First-principles data

SiO<sub>2</sub>(101) (α-cristobalite, single SiOH: 4.9 nm⁻²), N atom (in a molecule with no bond to the surface; bonded to C and Mo; one of 2 alike) of intact adsorbed Mo(NtBu)2(NMe2)2, surface coverage 0.61 nm⁻² | HSE06 ΔSCF on r2SCAN+rVV10 geometries (remark: not checked against measurements) | core-level N 1s binding-energy shift (relative to N bonded to C and Mo in gaseous Mo(NtBu)2(NMe2)2) 1.01 eV
monoclinic HfO<sub>2</sub>(-111) hydroxylated to 2.3 bridged and 2.3 terminal OH groups/nm², N atom (bonded to H and 2 C, and to Hf of the surface; donating an H bond to O) of intact adsorbed HNEtMe, surface coverage 0.76 nm⁻² | HSE06 ΔSCF on r2SCAN+rVV10 geometries (remark: not checked against measurements) | core-level N 1s binding-energy shift (relative to N bonded to H and 2 C in gaseous HNEtMe) -0.23 eV
β-Si3N4(0001) with 6.0 NH2 and 6.0 NH per nm², N atom (in a molecule with no bond to the surface; bonded to 2 C and Si; accepting an H bond from N; one of 3 alike) of intact adsorbed SiH(NMe2)3, coverage 0.67 per nm² | HSE06 ΔSCF on r2SCAN+rVV10 geometries (remark: not checked against measurements) | N 1s core-level shift relative to N bonded to 2 C and Si in gas-phase SiH(NMe2)3 -0.58 eV